With r2SCAN+SOC, we obtain for Y2SH4 (space group R-3m) an effective mass of electrons of 0.52 m_e.

Calculations on AlZn2AuTe4 (space group I-42m, #121) with r2SCAN meta-GGA yield an effective mass of electrons of 0.10 m_e.

Calculations on HgZn3S3Se (space group R3m) with r2SCAN meta-GGA yield an effective mass of electrons of 0.14 m_e.

With BEEF-vdW, we obtain for SnTi2HfC4 (space group P3m1, #156) (remark: doubtful) an effective mass of electrons of 0.94 m_e.

With r2SCAN meta-GGA, we obtain for Hg3MgTeSe3 (space group Cm, #8) (remark: doubtful: the gap is so narrow that the bands may be inverted) an effective mass of electrons of 0.04 m_e.

Calculations on HfTeH2 (space group R3m, #160) with TM yield an effective mass of electrons of 0.28 m_e.

With DFT-LDA, we obtain for Sn3In3SrBa2H3 (space group R3, #146) an effective mass of electrons of 0.26 m_e.

With AM05, we obtain for Cs2PdCl4 (space group P4/mmm) (remark: doubtful) an effective mass of electrons of 1.93 m_e.

Calculations on Al2PTaO8 (space group Cmmm, #65) with TASK (remark: doubtful) yield an effective mass of electrons of 1.06 m_e.

With HSE06+D3(BJ), we obtain for VNO2F6 (space group Cmmm, #65) (remark: doubtful) an effective mass of electrons of 7.80 m_e.

With GGA-PBEsol, we obtain for HfTi2Sr3O9 (space group P-3m1, #164) an effective mass of electrons of 0.59 m_e.

With PBEsol+D3(BJ), we obtain for HgZn2AsI3 (space group Pm, #6) an effective mass of electrons of 0.14 m_e.

Calculations on ScLiC (space group F-43m, #216) with TASK yield an effective mass of electrons of 0.85 m_e.

With HSE06 hybrid DFT, we obtain for Mg4SnSSe4 (space group R3m) an effective mass of electrons of 0.28 m_e.

Calculations on Hg4Ag2B2Se3S5 (space group P1, #1) with GGA-PBEsol yield an effective mass of electrons of 0.07 m_e.

Calculations on ZnMg2AsClI2 (space group Pm, #6) with GGA-PBEsol yield an effective mass of electrons of 0.22 m_e.

With r2SCAN+D4, we obtain for AuRbSeSO8 (space group P1, #1) (remark: doubtful) an effective mass of electrons of 4.08 m_e.

Calculations on GaAlBaB2O7 (space group R3, #146) with PBEsol+D3(BJ) yield an effective mass of electrons of 0.57 m_e.

With MS-PBEl, we obtain for WCdBa2O6 (space group I4/m, #87) (remark: doubtful) an effective mass of electrons of 1.98 m_e.

With r2SCAN+SOC, we obtain for Al5P2AsSb2 (space group R3m, #160) an effective mass of electrons of 0.35 m_e.

With r2SCAN meta-GGA, we obtain for AlGaCu2O4 (space group Pnnm, #58) an effective mass of electrons of 0.58 m_e.

With r2SCAN meta-GGA, we obtain for Sr2B2S5 (space group P1, #1) (remark: doubtful) an effective mass of electrons of 1.99 m_e.

Calculations on Zn3CdMgO5 (space group Imm2, #44) with DFT-LDA yield an effective mass of electrons of 0.16 m_e.

Calculations on Al6As5Sb (space group P3m1, #156) with r2SCAN meta-GGA (remark: doubtful) yield an effective mass of electrons of 0.41 m_e.

Calculations on ZnY2GeO6 (space group R-3, #148) with MS1 yield an effective mass of electrons of 0.48 m_e.

With PBEsol+D3(BJ), we obtain for MgLiTeI (space group R3m, #160) an effective mass of electrons of 0.21 m_e.

With r2SCAN+rVV10, we obtain for PdSnS3 (space group C2/m) an effective mass of electrons of 0.41 m_e.

With r2SCAN+D4, we obtain for Zn4HgS5 (space group I-4m2, #119) an effective mass of electrons of 0.19 m_e.

With GGA-PBEsol, we obtain for Pt2NaSe3 (space group R-3m, #166) an effective mass of electrons of 0.28 m_e.

With GGA-PBEsol, we obtain for TaAlSrBaO6 (space group F-43m, #216) an effective mass of electrons of 0.80 m_e.

With r2SCAN meta-GGA, we obtain for Al2GaAs2Sb (space group P3m1, #156) an effective mass of electrons of 0.07 m_e.

Calculations on CsKNa2Se2 (space group P4mm) with MS0 yield an effective mass of electrons of 0.29 m_e.